SevenNet-l3i5 (machine-learned potential) gives Sr3Zn6Al3SiGe2 (C2) a G_VRH of 19.92 GPa, an E_VRH of 53.22 GPa, a highest Gamma-point phonon wavenumber of the calculated cell of 276.4 cm⁻¹, a SrZn₂AlSi–SrZn₂AlGe mixing energy (Imm2 endmembers as reference) of -1.873 meV per atom, a polycrystalline Poisson's ratio ν (Hill average) of 0.336 and a longitudinal wave velocity of the polycrystalline aggregate of 4.049 km/s.
HSE06+SOC predicts that K₆MnTe₄ (P6₃mc, no. 186) has a theoretical maximum bandgap in the neighbourhood of the Fermi energy of 2.256 eV, a theoretical gap between the highest occupied and lowest unoccupied levels of 2.256 eV, a maximum local spin moment of 4.472 μB and a largest orbital moment magnitude on any atom of 0.016 μB.
DFT-PBEsol gives the MgB₂S₄ (101) surface (I4/m, no. 87) (thickness t = 12.3 Å) an ionization potential of 6.15 eV.
DFT-PBEsol gives Cs₂RbNa₁₅As₆ (P31m, no. 157) a V/N of 29.6 Å³/atom.
BEEF-vdW predicts that Ta₅Rh₄Pt (P4/mmm, no. 123) has a DOS near EF (about ±0.2 eV) of 0.738 states/eV per atom.
DFT (r2SCAN) predicts that a Sb_Te center in Zn₄Se₃Te (Amm2, no. 38) (1 out of 4) (remark: doubtful) has a substitution energy E_sub of 1.73 eV.
DFT-PBEsol gives the Y₂Ni₂Sn (100) surface (P4/mbm, no. 127) (thickness t = 3.6 Å) a DOS near EF (about ±0.2 eV) of 0.836 states/eV per atom.
DFT (r2SCAN) gives Ti₃Pt₃GeSi₂ (Imm2, no. 44) an a of 4.166 angstrom, a b lattice parameter of 12.50 angstrom and a length of lattice vector c of 5.895 angstrom.
DFT-PBEsol gives Au₃In₂Bi (Cmcm, no. 63) a V/N of 23.0 Å³/atom.
DFT (LDA) gives CaTi₂Ga₄ (I4/mmm, no. 139) (remark: doubtful: it includes the strain energy of another functional's geometry) a formation energy of -0.50 eV per atom.
MACE-MPA-0 (machine-learned potential) predicts that MnFeB2 (I41md) has a V/N of 7.7 Å³/atom.
hybrid DFT (HSE06) gives an Au_Co center in Co₂CuSi₂ (P4/mbm, no. 127) (1 out of 12) a substitution energy E_sub of 2.22 eV.